DFT results

Q: What does LAK on r2SCAN geometries give for a Ga atom (bonded to 4 O; 3.08 Å from the defect) at interstitial H (charge -1; as a hydroxyl; nearest metals In at 2.5 Å, In at 2.5 Å, In at 2.6 Å, Zn at 2.9 Å and Ga at 3.1 Å) in InGaZnO<sub>4</sub> in the amorphous state (remark: such values missed their lab check; a learned potential made the glass; metals trap two of the electrons, and in HSE06 such forms are almost never as stable as charge +1; includes a lasting rearrangement of the glass)?
A: The quadrupole coupling C_Q of ⁷¹Ga is 12.9 MHz.

Task: estimate the rev-vdW-DF2//r2SCAN+rVV10 result for the reaction MoCl5 → MoCl4* + Cl* at a full inhibitor layer of trichloro(propyl)silane (bound by Si(nPr)Cl3 → SiC3H7* + 3 Cl*; 1.3 per nm²), less one molecule per cell, on pristine W(110) (slab cell with a surface area of 1.48 nm²) (remark: not checked against measurements; its electronic state is in doubt; the inhibitors move aside, over an unknown barrier).
Answer: transition-state energy (relative to the separated reactants) -6.41 eV and shift of the transition-state energy by the inhibitor (inhibited less uninhibited surface, each at its best site) -0.27 eV

Task: estimate the GGA-PBEsol result for the band of the antisymmetric Si-O stretch of O bonded to two Si (one mode per cell) at the reacting site after the step O-H* + SiMe3Cl → O-SiMe2Cl* + CH4 on a-SiO<sub>2</sub> terminated by OH at an areal density of 4.1 nm⁻² (A<sub>cell</sub> = 1.5 nm²) (remark: not checked against measurements; one small patch, and a learned potential made the glass; the product may have lower forms; rough, from few k-points).
Answer: infrared intensity (per cell, summed over both in-plane directions) 310 km/mol

Q: What does PBEsol on HSE06+D3(BJ) geometries give for an O dangling bond (backed by two Hf) (charge +1; 1.8 Å into the amorphous HfO2 from the interface; nearest its centre are O at 0.0 Å, O at 1.5 Å and Hf at 2.2 Å) in a stack of amorphous HfO<sub>2</sub>/monolayer MoS<sub>2</sub> stack (remark: atoms' shifts narrowly missed their lab check; one small model of the interface)?
A: The initial-state O 1s binding-energy shift caused by the defect (one atom 0.0 Å from the defect's centre) is 1.73 eV, the initial-state O 1s binding-energy shift caused by the defect (one atom 1.5 Å from the defect's centre) is 2.52 eV, the initial-state Hf 4f binding-energy shift caused by the defect (mean over 2 atoms 2.2 Å from the defect's centre) is 0.33 eV, the initial-state O 1s binding-energy shift caused by the defect (one atom 2.7 Å from the defect's centre) is 0.30 eV, the initial-state O 1s binding-energy shift caused by the defect (mean over 2 atoms 2.8 Å from the defect's centre) is 0.20 eV and the initial-state Hf 4f binding-energy shift caused by the defect (one atom 3.2 Å from the defect's centre) is 0.33 eV.

Q: What does RPBE//rev-vdW-DF2 give for Mo(acac)2 on Mo(110) (acac: acetylacetonate) (remark: the same calculation in rev-vdW-DF2 missed its lab check)?
A: The formation energy (against Mo(s), CH4(g), H2O(g) and H2(g)) is 11.01 eV.

Task: estimate the BEEF-vdW on rev-vdW-DF2 geometries result for an ordered monolayer of the thiol C4H10S (R-SH → RS* + ½ H2, R = butyl) on clean iridium (111) surface (grafting density 3.93 molecules/nm², 1 per simulation cell) (remark: not checked against measurements; a thicker slab probably binds a little more strongly).
Answer: reaction energy per molecule (from the uncoated surface and the gas, negative if favourable) -1.56 eV

Task: estimate the CCSD(T)//ωB97X-D3(BJ) result for cleavage of the BI<sub>2</sub>–F bond in gas-phase BFI<sub>2</sub> (remark: not checked against measurements).
Answer: bond dissociation energy at 0 K 6.85 eV

Task: estimate the RPBE ΔSCF on r2SCAN+rVV10 geometries result for a Co atom (in C3H2CoNO4; bonded to H, 3 C and N, and to Ru of the surface) of reacted Co(CO)3(NO) (turned into C3HCoNO4 (with H from the slab, on H and Ru)) on ruthenium (0001) bearing a complete H adlayer in the fcc positions (surface coverage 0.99 nm⁻²) (remark: its lab check passed, but had no case like this; its calibration, in a metal, may not carry over; other products may be lower; less sure for a transition metal in a compound).
Answer: core-level Co 2p3/2 binding energy (from the Fermi level, calibrated to one measured line) 780.07 eV